rev-vdW-DF2 gives triclinic CaLa₃Pt₂Si₂ (space group P-1, No. 2) (remark: doubtful: it includes the strain energy of another functional's geometry) a total-energy difference E − E(ordered Pm) of -0.360 meV atom⁻¹. BEEF-vdW predicts that monoclinic Na₂MgZrSeS₃ (space group C2/m, No. 12) (C2/m configuration, 50% heteroatomic pairs) (remark: doubtful: it includes the strain energy of another functional's geometry) has a total-energy difference E − E(ordered Pm) of -3.770 meV atom⁻¹.